According to PBEsol, La4PdO8 [Cmmm, #65] has a volume of 14.0 Å³ per atom.
At the PBEsol level, Ti2TaC [P63/mmc, #194] shows a density of states within about 0.2 eV of the Fermi level of 0.922 states/eV per atom.
At the rVV10 level, C4H16Cl4FeN2 [P21/c, #14] shows a lowest optical phonon at the zone centre (negative if imaginary) of 31.64 cm⁻¹.
At the HSE06@PBE level, potassium hexabromoplatinate(IV) (K2PtBr6) [P4/mnc, #128] (+2.25% biaxial strain in the (001) plane, other dimensions held) shows a calculated smallest direct gap of 2.431 eV.